Compound; Space group; Case; Theory; Remark; Result
rhombohedral TaNi3; R-3m, no. 166; -; rVV10; -; density of states within about 0.4 eV of the Fermi level 0.701 states/eV per atom
orthorhombic In2Al2NAs3; Amm2, no. 38; neutral As antisite on the N site, 32-atom simulation cell; r2SCAN; doubtful: the result may have an error that comes from the set-up or the analysis; mean outward shift of the defect site's first shell of neighbours 0.512 Å
tetragonal Ca2Zn7Al; P-4m2, no. 115; neutral native Ca interstitial, 30-atom cell, chemical potentials of the pure elements; r2SCAN-L; doubtful: it includes the strain energy of another functional's geometry; formation energy 1.85 eV
HfCoNiSi3; R3m; neutral Co interstitial, 24-atom cell; BLYP; -; density of states within about 0.4 eV of the Fermi level 0.400 states/eV per atom
orthorhombic Ir5RhAl6; Cmmm, no. 65; -; r2SCAN; -; formation energy -1.06 eV per atom
monoclinic HfGe3O8; P2, no. 3; -; r2SCAN; -; "mean distance from Ge to its 6 nearest neighbours 1.913 Å; mean distance from Hf to its 6 nearest neighbours 2.065 Å"
rhombohedral Nb2Mn3Pt; R-3m, no. 166; Ni atom occupying a Pt lattice site, 1 out of 4; r2SCAN; -; substitution energy 0.51 eV
Mo2P3; P-6m2; As substituting for P (6-fold site), 1 in 21; HSE06; doubtful: it includes the strain energy of another functional's geometry; substitution energy 0.96 eV
ScGa4AlN6; P3m1; -; GW (G₀W₀@r2SCAN); -; "calculated widest gap near the Fermi level 3.737 eV; calculated gap between filled and empty levels 3.737 eV"
Sc3PtGa5; P-62m; (10-10) surface, 22.9 Å film; PET-OMat-S (machine-learned potential); -; surface energy 1.28 J/m²
trigonal NaFeO6I; P312, no. 149; -; PBEsol+U; -; largest spin moment on one atom 3.479 μB
CaMnF6; C2/m; (010) surface, 8.6 Å film; HSE06; -; "mean distance to the nearest neighbour 1.849 Å; distance between the film's outermost nuclei 8.242 Å; shortest distance between two atoms 1.731 Å"
RuRhNi2Al4; P4/mmm; Ag substituting for Ru, 1 in 4; r2SCAN; -; "lattice constant a 4.147 Å; lattice constant c 5.918 Å; mean distance from the doped site to its 8 nearest neighbours 2.605 Å; change in volume per atom 1.394 %"
monoclinic SrGeV2O8(100) surface; C2/m, no. 12; 4.2-Å-thick slab; PBEsol; -; ionization potential 6.41 eV
orthorhombic Sn2MgO3; Pmn21, no. 31; -; r2SCAN; -; "onset of strong absorption (10 per μm) 2.085 eV; reflectance at 589 nm 25.23 %; refractive index at 589 nm 2.924; extinction coefficient at 589 nm 0.494; refractive index at 193 nm 1.743; extinction coefficient at 193 nm 1.009"
Ag2Cu3Al8; Cmmm; (110) surface, 20.5 Å film; OFR2; doubtful; work function 4.37 eV
monoclinic rubidium ozonide (RbO3); P21/c, no. 14; (001) surface, 3.7-Å-thick slab; HSE06; -; ionization potential 4.53 eV
SrZn2P2; I4/mmm; -; TM; doubtful: it includes the strain energy of another functional's geometry; formation energy -0.63 eV per atom
hexagonal dititanium carbide (Ti2C); P-62m, no. 189; -; PBEsol; -; formation energy -0.45 eV per atom
orthorhombic BaMgS2(100) surface; Pnma, no. 62; 14.3-Å-thick slab; r2SCAN+SOC; doubtful: it includes the strain energy of another functional's geometry; surface energy 0.70 J/m²
tetragonal Hf5NbFe4; P4/mmm, no. 123; -; PET-OMat-S (machine-learned potential); without LO-TO splitting; highest zone-center phonon frequency 237 cm⁻¹
BaMg2Zn2Ge2; R-3m; (11-20) surface, 6.7 Å film; vdW-DF-cx; -; density of states within about 0.2 eV of the Fermi level 0.194 states/eV per atom
cubic Li4Hf3TiRh4Pb4; P-43m, no. 215; -; PBEsol; -; mean electron effective mass 3.39 electron masses
trigonal K2NaAg3C6N6; P-31m, no. 162; neutral Na antisite on the Ag site, 36-atom cell, chemical potentials of the pure elements; vdW-DF3-opt2; doubtful: it includes the strain energy of another functional's geometry; formation energy -1.19 eV
cubic HoOH; F-43m, no. 216; -; PBEsol+SOC; -; calculated band gap 0.37 eV
orthorhombic LaPd4Ga; Cmmm, no. 65; In atom occupying a Ga lattice site, 1 out of 6; optB88-vdW; doubtful: it includes the strain energy of another functional's geometry; substitution energy 0.55 eV
rhombohedral InSbSe2(10-10) surface; R-3m, no. 166; 12.0-Å-thick slab; LDA; -; ionization potential 4.78 eV
orthorhombic In3Ga2As3Sb2; Imm2, no. 44; -; PET-MAD-S 1.6 (machine-learned potential); -; "shear modulus (Hill average) 27.25 GPa; Young's modulus (Hill average) 69.59 GPa; Poisson's ratio (Hill average) 0.277; Vickers hardness (empirical estimate) 4.115 GPa; longitudinal speed of sound in a polycrystal 3.994 km/s; transverse speed of sound in a polycrystal 2.218 km/s"
δ-Pd2Al3; P-3m1, no. 164; Sn atom occupying a Pd lattice site, 1 out of 18; mBEEF; -; density of states within about 0.4 eV of the Fermi level 0.213 states/eV per atom
tetragonal NiCu2Zn3; P4/mmm, no. 123; -; LDA; -; formation energy -0.18 eV per atom
rhombohedral SrIrCuZn; R3m, no. 160; neutral Cu antisite on the Zn site, 32-atom cell, chemical potentials of the pure elements; HSE06; doubtful: it includes the strain energy of another functional's geometry; formation energy 0.72 eV
tetragonal Fe4Co3PtNi2(110) surface; P4mm, no. 99; 6.0-Å-thick slab; HSE06; doubtful; spin polarisation near the Fermi level -31.78 %